bare Pt(111), one impact of a neutral 14.3 eV Xe atom, incident at 45° from the normal, on a line that passes 0.97 Å from Pt at the top and 1.34 Å from Pt at the top, slab at 0 K, at the moment of the greatest force on the projectile by r2SCAN+rVV10 on r2SCAN geometries (remark: not checked against measurements; one trajectory, not a mean) -> potential energy relative to the slab at rest and the projectile at infinity 6.06 eV
an isolated pair of neutral Cd and Lu atoms, lowest electronic state found, head-on collision, by centre-of-mass energy by scalar-relativistic PBE0 (remark: not checked against measurements) -> distance of closest approach at 1000 eV 0.723 angstrom, distance of closest approach at 3000 eV 0.533 angstrom
dissociative (e,2e) reaction of gas-phase GeHBr3 leading to neutral GeBr3 and the H⁺ ion by B2GP-PLYP-D3(BJ)//ωB97X-D3(BJ) (remark: not checked against measurements) -> thermodynamic threshold (T = 0 K) 16.65 eV
Pt substituting for one Si atom at a depth of 1.4 Å in Si-terminated RhSi(011) (MnP structure), lattice constants ordered b < a < c, platinum displaced from the site upon relaxation by RPBE on rescaled rev-vdW-DF2 geometries (remark: the same calculation in rev-vdW-DF2 missed its lab check on pure metals) -> E_f(Pt_Si) with respect to solid Pt and Si 2.17 eV, energy of segregation from the corresponding site 4.2 Å deep to this site (negative if favorable) -0.73 eV
the gas-phase dissociative electron attachment e⁻ + BiCl3 → BiCl2⁻ + Cl by ωB97M-V//ωB97X-D3(BJ) (remark: not checked against measurements) -> thermodynamic threshold (T = 0 K) 0.66 eV
pristine (110) surface of CsCl-type NiAl, primitive surface unit cell by DFT-r2SCAN (remark: not checked against measurements) -> interband reflection fraction for electrons 0.04
alpha-quartz SiO2 [P3221, No. 154], complex formed by a N-for-O substitution and a Mg-for-Si substitution, charge -1, spin 1, about C1 symmetry, nucleus: O with 2 Si at 1.60 to 1.62 Å, 2.69 Å from the atom with the most spin by r2SCAN on HSE06 geometries -> ¹⁷O quadrupole coupling constant -4.90 MHz, spin-up minus spin-down electron count in the atom's Voronoi cell 0.038 electrons
zinc blende GaAs, complex formed by an interstitial H atom and a Cu-for-Ga substitution, ground-state structure at each charge state q by DFT-HSE06 -> (0/−) acceptor level above the valence band 0.17 eV, pressure derivative of the (0/-1) level position above the valence-band maximum -2 meV/GPa, pressure dependence of the (0/-1) level depth below E_C, d(E_C − E_T)/dP 120 meV/GPa
a-InGaZnO4 model prepared by cooling at 270 K/ps, In atom (bonded to 5 O at 2.04 to 2.25 Å), undefected host, quenched structure no. 1 by DFT-r2SCAN (remark: such values missed their lab check, which had only other elements; a learned potential made the glass) -> ¹¹⁵In C_Q -232 MHz, asymmetry η_Q of the quadrupole coupling tensor 0.26
gas-phase dissociation RhCp(PF3)⁻ → RhCp + PF3⁻ by ωB97M-V//ωB97X-D3(BJ) (remark: not checked against measurements) -> 0 K dissociation energy 3.87 eV
bare Ru(0001) surface, C atom (bonded to F and 2 C, and to Ru of the surface; C-F 1.41 Å, C-C 1.44 to 1.47 Å, C-surface Ru 2.14 Å) of intact adsorbed hexafluorobutadiene, 0.99 nm⁻² coverage by r2SCAN+rVV10 -> height above the topmost non-hydrogen atom of the adsorbate-free surface 2.0 angstrom
amorphous In-Zn-O with In:Zn = 1:2, In atom (bonded to 5 O; 3.92 Å from the defect) at an O vacancy (charge 0; the missing O was bonded to 1 In and 3 Zn; nearest metals In at 1.9 Å, Zn at 2.0 Å, Zn at 2.5 Å, Zn at 2.6 Å and Zn at 3.3 Å) by HSE06 on r2SCAN geometries (remark: such values missed their lab check, which had only other elements; a learned potential made the glass; the structure isn't a minimum in HSE06; includes a lasting rearrangement of the glass; the sign means little, as η is near 1) -> ¹¹⁵In C_Q 179 MHz
pristine Cu(111), reaction SiH3(nBu) → C4H11Si* + H* (by C-H scission; SiH3(nBu) = butylsilane), 0.88 nm² surface unit cell by rev-vdW-DF2//r2SCAN+rVV10 (remark: r2SCAN+rVV10 missed its lab check on barriers) -> activation barrier relative to the adsorbed state 1.25 eV, energy of the transition state with respect to the separated reactants 0.73 eV
ZrSiTe [P4/nmm, No. 129], at the r2SCAN equilibrium geometry by HSE06 + Boltzmann transport with a constant mean free path (remark: the same calculation in r2SCAN missed its lab check; without dispersion, so weakly bound layers or chains may lie too far apart; so anisotropic that a polycrystal's value can lie far from the mean) -> n_H(295 K) from the magnitude of the mean Hall coefficient 0.676 ×10²² cm⁻³, Hall mobility at 295 K normalized to a 1 nm mean free path 3.12 cm²/(V s)
second transition state in the aqueous oxidation of the Si-Si bond of Si(OH)3-SiH3 (a cluster model of silicon) by H2O2, 6 further explicit waters, etchant at 1 mol/L, multistep oxidation; at this point: Si-O forms, Si-Si breaks, O-O breaks and 2 H transfers by ωB97M-V/SMD//B3LYP-D4 -> Wiberg bond index (WBI) for the Si-Si bond to the departing group 0.64, IAO net charge q(Si) of the central atom 1.62 e, leaving-silicon IAO charge 0.30 e
gas-phase dissociative electron attachment e⁻ + SnMeF2 → SnF2 + CH3⁻ by ωB97M-V//ωB97X-D3(BJ) (remark: not checked against measurements) -> thermodynamic threshold (T = 0 K) 0.71 eV